* a-InGaZnO4 at a low density of 5.24 g/cm³, O atom (bonded to 2 Ga and 1 Zn; 2.24 Å from the defect) at interstitial H (charge +1; as a hydroxyl; nearest metals Ga at 2.4 Å, Zn at 2.7 Å, Zn at 2.9 Å, Zn at 2.9 Å and Ga at 3.1 Å): HSE06 on r2SCAN geometries (remark: such values missed their lab check; a learned potential made the glass) oxygen-17 quadrupolar coupling C_Q 3.89 MHz